First-principles data

We ran DFT (r2SCAN) on the (001) surface of MnFeGa (I4mm) (ending in Ga over Fe) and found that its work function φ is 4.1 eV.
When a (01-12) slab of Co3Ga4 (R-3m, rhombohedral) (top layer 2 Ga, then 2 Co) is calculated with DFT (r2SCAN), the work function φ is 4.7 eV.
We ran DFT (r2SCAN) on a (103) slab of AgInSbS4 (Imma, orthorhombic) (top layer Sb, then 3 S) and found that its work function φ is 5.2 eV.
We ran DFT (r2SCAN) on a (310) slab of perovskite strontium molybdate(IV) (Pm-3m, cubic) (top layer Sr (out of SrMoO), then half a plane of O and SrMoO) and found that its work function φ is 2.3 eV.
When the (10-11) surface of Na2MgSn (P63/mmc) (ending in Na over NaMg) is calculated with DFT (r2SCAN), the work function φ is 2.7 eV.
We ran DFT (r2SCAN) on a (211) slab of skutterudite LaRu4P12 (top layer P, then P and LaRu2) and found that its work function φ is 4.2 eV.
When a (001) slab of La2Mg4PtAg (Amm2, orthorhombic) (top layer La, then 2 Mg and Pt) is calculated with DFT (r2SCAN), the work function φ is 2.6 eV.
We ran DFT (r2SCAN) on a (010) slab of Y4Rh3Zn (Pmmm, orthorhombic) (top layer Y2Rh2, then Y2RhZn) and found that its work function φ is 3.2 eV.
When the (110) surface of ScRh3C (Pm-3m) (ending in 2 Rh over ScRhC) is calculated with DFT (r2SCAN), the work function φ is 4.0 eV.
We ran DFT (r2SCAN) on a (001) slab of PrSn2 (Cmmm, orthorhombic) (top layer half a plane of Pr2Sn, then 3 Sn) and found that its work function φ is 3.0 eV.
We ran DFT (r2SCAN) on a (100) slab of half-Heusler YPdSb (F-43m, cubic) (top layer half a plane of Pd, then YSb) and found that its work function φ is 3.5 eV.
When a (001) slab of Ba3InGaSn2 (Imm2, orthorhombic) (top layer Ba, then Sn and In) is calculated with DFT (r2SCAN), the work function φ is 1.8 eV.
We ran DFT (r2SCAN) on a (101) slab of Ni3Pt4Sn (I4/mmm, tetragonal) (top layer Pt, then Sn) and found that its work function φ is 4.7 eV.
We ran r2SCAN+rVV10 on a (100) slab of Cu2HgGeTe3S (Cm, monoclinic) (top layer Hg, then Cu2Ge) and found that its work function φ is 4.5 eV.
When the (0001) surface of Ni2Ge (P63/mmc) (ending in Ni over NiGe) is calculated with DFT (r2SCAN), the work function φ is 4.7 eV.
We ran DFT (r2SCAN) on a (101) slab of Os2Al3 (I4/mmm, tetragonal) (top layer Al, then Os) and found that its work function φ is 4.4 eV.
When a (021) slab of Mg5Pd6Si (Cmmm, orthorhombic) (top layer Mg, then Pd and Mg) is calculated with DFT (r2SCAN), the work function φ is 3.6 eV.
When a (101) slab of Zr8Pd3Zn (P4/mmm, tetragonal) (top layer Zr, then Pd, Zr, Zr, Pd, Zr, Zr and Zn) is calculated with DFT (r2SCAN), the work function φ is 3.6 eV.
When a (10-10) slab of ZrPtGa (P-62c, hexagonal) (top layer Zr, then Zr and 2 Pt) is calculated with DFT (r2SCAN), the work function φ is 4.0 eV.
We ran DFT (r2SCAN) on the (100) surface of Fe2NiSi (F-43m) (ending in FeSi over FeNi) and found that its work function φ is 4.0 eV.
When a (001) slab of Pt2GaSn (P21/m, monoclinic) (top layer Ga, then 2 Pt) is calculated with DFT (r2SCAN), the work function φ is 4.6 eV.
We ran DFT (r2SCAN) on the (0001) surface of NbFe6Ge6 (P6/mmm) (ending in Ge over 3 Fe) and found that its work function φ is 5.2 eV.
When the (211) surface of EuFe4P12 (Im-3) (ending in P over EuFe2) is calculated with DFT (r2SCAN), the work function φ is 4.0 eV.
When the (10-11) surface of Ti3Ni4Zn (R-3m) (ending in Ni over Ti, Ni, Ti, Ni and Ti) is calculated with DFT (r2SCAN), the work function φ is 4.1 eV.